First-principles data

r2SCAN on r2SCAN+rVV10 geometries gives a surface F atom (bonded to Hf; 0.4 Å below the adsorbate-free surface's top heavy atom; one of 2 alike) beside intact adsorbed benzotriazole on fluorinated (1̄11) facet of m-HfO₂ (θ_F = 18.3 nm⁻²) (0.76 nm⁻² coverage) (remark: the surface is metastable, as it has a lower form; a bond of the surface opens) a F Bader charge (ground state) of -0.67 e, a Bader atomic charge q(F) in the core-hole final state, hole charge counted of 0.05 e and an initial-state F 1s CLS range over like atoms (max − min) of 0.23 eV.
r2SCAN on HSE06 geometries predicts that the Ga-Ta pair (Ga_Zr–Ta_Zr) in monoclinic zirconia in No. 14 (charge +1, spin 1/2, about C1 symmetry, nucleus: O with 1 Ga at 1.91 Å and 2 Zr at 2.04 to 2.15 Å, 2.74 Å from the atom with the most spin) (remark: a lower, rearranged state exists; in a test radical the isotropic part was over 25% off the all-electron value) has a ¹⁷O hyperfine coupling (A_xx + A_yy + A_zz)/3 of -6.38 MHz and a ¹⁷O dipolar hyperfine coupling T (A∥ = a_iso + 2T) of -6.53 MHz.
r2SCAN+rVV10 on rescaled rev-vdW-DF2 geometries predicts that carbon in-diffusion at the N-terminated ε-TaN(101̄1) surface (C coverage 1.2 atoms/nm², from the most stable surface site to the most stable subsurface site up to 2.15 Å deep) (remark: not checked against measurements) has an overall electronic energy barrier (w/o ZPVE) of 2.02 eV.
HISS predicts that a silicon vacancy near the interface of SiO₂ with the (001) surface of relaxed Si₀.₂₅Ge₀.₇₅ (2.4 Å into Si₀.₂₅Ge₀.₇₅ from interface 1, site bonded to 2 Ge + 2 Si, E_F at the Si₀.₂₅Ge₀.₇₅ VBM, against Si) (remark: one site in one model; includes a wider rearrangement of the stack; not converged with the cell's size; not checked against measurements) has a ΔH_f (q = -2) of 4.68 eV.
hybrid DFT (HSE06) gives V_Sc-mediated Fe_Sc diffusion in C-type scandium oxide (path: the lowest for long-range travel, charge -3) (remark: a rival form or path lies close; the supercell may bias an open shell's anisotropy; not checked against measurements) a lowest slope of migration energy vs. tensile biaxial strain in the (001) plane among hop orientations of -37 meV/%, a rate of change of the diffusion barrier with equibiaxial tensile strain in the (001) plane, highest value over orientations of 125 meV/%, a lowest (signed) strain coefficient of the migration energy among orientations, under uniaxial tension along [110] of -56 meV/% and a largest (most positive) strain coefficient of the migration energy among orientations, under uniaxial tension along [110] of 96 meV/%.
transition-state theory on r2SCAN+rVV10 gives the reaction O-BEt2* + NH3 → O-BEt(NH2)* + C2H6 (co-reactant's ligand exchange; following O-H* + BEt3 → O-BEt2* + C2H6; the grafted B is bonded to one O of the surface) on α-cristobalite SiO₂(101) slab with 4.9 single Si–OH groups per square nanometer of surface (calculated in a cell of 1.63 square nanometers) (remark: this method missed its lab check on barriers) a log10 of the reaction rate per free site (s⁻¹) from the gas phase at 1 Torr and 100 °C of -6.7, a log10 of the reaction rate per free site (s⁻¹) from the gas phase at 1 Torr and 200 °C of -5.0, a log10 of the reaction rate per free site (s⁻¹) from the gas phase at 1 Torr and 300 °C of -3.9, a log10 of the reaction rate per free site (s⁻¹) from the gas phase at 1 Torr and 400 °C of -3.2, a log10 of the rate constant (s⁻¹) for reaction from the adsorbed state at 100 °C of -6.3 and a log10 of the rate constant (s⁻¹) for reaction from the adsorbed state at 200 °C of -2.5.
DD-RSH-CAM gives a Ni interstitial defect (Niᵢ) in cubic yttrium oxide (remark: a lower state may be missing; a charge may not be stable; the carriers may be the host's own; a further charge may be stable; this method missed its lab check) a lowest stable charge state of -3 e.
PBEsol on HSE06 geometries gives the B-B pair (B_Al–B_Al) in 2H-aluminum nitride (charge -1, spin 1/2, about C1 symmetry, nucleus: Al with 4 N at 1.90 to 1.96 Å, 3.06 Å from the atom with the most spin) (remark: this charge is never the stable one) a ²⁷Al quadrupolar coupling constant of 3.97 MHz and a Voronoi spin population of the atom of 0.018 electrons.